Computed values

HSE06 run on K₂TlVSe₄ [No. 121], uniaxial [001] strain of +2%, laterally clamped finished: calculated minimum direct band gap = 2.179 eV, E(ε) − E(0) = 1.854 meV atom⁻¹, longitudinal stress in uniaxial tension (+) or compression (−) = 0.926 GPa